Simulation summary

| compound | space group | system | theory | remark | result |
|---|---|---|---|---|---|
| Cu1 Pd5 Sn2 | Pbam, No. 55 | neutral Pd vacancy (site 1 of 3), 32-atom supercell | r2SCAN | - | average displacement of first-nearest-neighbor atoms away from the defect site -0.035 angstrom; largest atomic shift in the host crystal 0.073 angstrom |
| Ba2 Cl2 Ni1 O10 Te4 | P1̄, No. 2 | neutral Te vacancy (3-fold site), 38-atom supercell | HSE06 | - | average displacement of first-nearest-neighbor atoms away from the defect site 0.363 angstrom; largest atomic shift in the host crystal 1.048 angstrom |
| Ge3 Si1 Sn3 | Cm, No. 8 | neutral Si vacancy (next to 1 Ge, 1 Si and 2 Sn), 42-atom supercell | r2SCAN | doubtful: a label or description may not fit the structure that was computed | average displacement of first-nearest-neighbor atoms away from the defect site -0.581 angstrom |
| C2 P2 Ti3 V1 | P3m1, No. 156 | neutral vanadium antisite on the Ti site (site 3 of 3), 32-atom supercell | r2SCAN | - | average displacement of first-nearest-neighbor atoms away from the defect site -0.029 angstrom; largest atomic shift in the host crystal 0.039 angstrom |
| I6 Ru1 Zr1 | P31m, No. 157 | neutral Zr antisite on the I site (site 2 of 2), 24-atom supercell | r2SCAN+rVV10 | - | average displacement of first-nearest-neighbor atoms away from the defect site -0.305 angstrom; largest atomic shift in the host crystal 0.598 angstrom |
| Ba1 F8 Fe2 | C2, No. 5 | neutral Fe vacancy, 33-atom supercell | PBEsol | - | average displacement of first-nearest-neighbor atoms away from the defect site 0.385 angstrom; largest atomic shift in the host crystal 1.006 angstrom |
| Ta3Ir5 | Cmmm | neutral Ir vacancy (site 3 of 3), 32-atom cell | r2SCAN | - | average displacement of first-nearest-neighbor atoms away from the defect site -0.026 angstrom; largest atomic shift in the host crystal 0.208 angstrom |
| Al1 Ba1 Ge1 Zn2 | I4mm, No. 107 | neutral Ge vacancy, 25-atom supercell | r2SCAN | - | average displacement of first-nearest-neighbor atoms away from the defect site 0.327 angstrom; largest atomic shift in the host crystal 0.423 angstrom |